| Compound | Space group | Case | experiment | Functional | Remark | Result |
|---|---|---|---|---|---|---|
| indium(III) telluride | Imm2 | - | In2Te3 (F-43m): cohesive energy = 2.72 eV per atom (heats of formation); In2Te3 (α, sphalerite, F-43m): density = 5.79 g/cm³ | r2SCAN+rVV10 | - | theoretical density 5.64 g/cm³; signed distance to the hull of all other phases (positive above) 2 meV/atom; cohesive energy per atom 2.97 eV per atom |
| Li4NiFe3O8 | C2 | - | - | r2SCAN meta-GGA | - | theoretical density 4.55 g/cm³ |
| PdRuF7 | Cccm | - | - | r2SCAN+rVV10 | - | max. atomic moment 1.54 μ_B; magnetisation μ_0M 0.00 T; energy of the lowest non-ferromagnetic order relative to the ferromagnetic state -96 meV per magnetic atom |
| Ga2LaGe2 | P-3m1 | - | - | r2SCAN meta-GGA | - | shear modulus of elasticity 31 GPa; Young's modulus (Y) 81 GPa |
| MgOH3F3 | R3c | - | - | DFT (PBE) | - | net magnetic moment μ 0.00 μ_B/atom |
| GaCo5Fe4 | P63/mmc | - | - | r2SCAN meta-GGA | - | cell volume per atom 11.8 Å^3/atom |
| CrAl3O6 | R3 | - | - | r2SCAN meta-GGA | - | theoretical density 4.32 g/cm³; signed distance to the hull of all other phases (positive above) 20 meV/atom; cohesive energy per atom 6.20 eV per atom |
| Cs2TlI7 | I4/mmm | - | - | r2SCAN+rVV10 | - | net magnetic moment μ 0.00 μ_B/atom |
| AuIrLa2 | P21/m | - | - | r2SCAN meta-GGA | - | cell volume per atom 25.9 Å^3/atom |
| Zr2CH | P3m1 | - | - | DFT (PBE) | - | theoretical density 6.12 g/cm³; signed distance to the hull of all other phases (positive above) -40 meV/atom; cohesive energy per atom 6.35 eV per atom; density of states at the Fermi level 0.62 per eV per atom |
| Fe6Ge2P | P-62m | - | - | DFT (PBE) | - | E_f -0.23 eV per atom |
| actinium oxychloride | R-3m | - | - | r2SCAN+rVV10 | - | theoretical direct band gap 4.41 eV |
| AuCa2Sb | Pnma | - | - | r2SCAN+rVV10 | - | E_f -1.00 eV per atom |
| Sr5Sm2O8 | P-3m1 | compare: mixture | - | DFT (PBEsol) | 4f levels left out | V_PBEsol 17.20 Å^3/atom; PBEsol formation enthalpy ΔH_f at 0 K -2.953 eV per atom |
| RuCrBa2O6 | P63mc | - | - | r2SCAN meta-GGA | - | theoretical density 6.54 g/cm³; signed distance to the hull of all other phases (positive above) -29 meV/atom; cohesive energy per atom 5.51 eV per atom |
| Ac2NiCoO6 | I4/m | - | - | r2SCAN+U | - | cell volume per atom 12.2 Å^3/atom |
| Cs2Pt | P63/mmc | - | - | r2SCAN meta-GGA | - | E_f -0.08 eV per atom |
| Pd3Y2Si2 | Pbam | - | - | r2SCAN meta-GGA | - | E_f -1.01 eV per atom |
| Be5Ti3 | P4/mmm | - | - | r2SCAN meta-GGA | - | shear modulus of elasticity 96 GPa; Young's modulus (Y) 227 GPa |
| rubidium hydroxide | Cmc21 | - | - | r2SCAN+rVV10, quasi-harmonic to first order | - | mean linear thermal expansion coefficient at 300 K from r2SCAN 41.8 ×10⁻⁶ K⁻¹; Grüneisen γ (300 K, r²SCAN) 1.78; r2SCAN thermal pressure coefficient at 300 K 3.35 MPa/K |
| SnCd2Cu3 | P63/mmc | - | - | r2SCAN meta-GGA | - | net magnetic moment μ 0.00 μ_B/atom |
| VNbO4 | I41 | - | - | r2SCAN+rVV10 | - | theoretical density 5.24 g/cm³; cohesive energy per atom 6.70 eV per atom |
| AuMn2Hf | Fm-3m | - | - | r2SCAN meta-GGA | - | theoretical density 12.30 g/cm³; signed distance to the hull of all other phases (positive above) 250 meV/atom; cohesive energy per atom 4.16 eV per atom; density of states at the Fermi level 0.97 per eV per atom |
| BiMgRb | P4/nmm | - | - | DFT (PBE) | - | theoretical density 4.77 g/cm³; signed distance to the hull of all other phases (positive above) -204 meV/atom; cohesive energy per atom 2.08 eV per atom |
| Os2CaSi2 | I4/mmm | - | - | r2SCAN meta-GGA | - | cell volume per atom 17.0 Å^3/atom |
| PbCa3Se4 | Pm-3m | - | - | r2SCAN meta-GGA | - | net magnetic moment μ 0.00 μ_B/atom |
| GaTaTiC | P63mc | - | - | DFT (PBE) | - | E_f -0.70 eV per atom |
| manganese tetrafluoride | P-1 | - | - | r2SCAN+U | - | theoretical density 3.73 g/cm³; signed distance to the hull of all other phases (positive above) 51 meV/atom |
| Ir3USi2 | P6/mmm | - | - | DFT (PBE) | - | net magnetic moment μ 0.37 μ_B/atom |
| Ag3RbSe2 | C2/m | - | - | r2SCAN+rVV10 | - | theoretical density 6.44 g/cm³; signed distance to the hull of all other phases (positive above) -12 meV/atom; cohesive energy per atom 3.13 eV per atom |
| Tm3SiC | Cmcm | - | - | r2SCAN meta-GGA | - | E_f -0.66 eV per atom |
| Ni7O8 | C2/m | - | - | r2SCAN+U | - | net magnetic moment μ 0.00 μ_B/atom |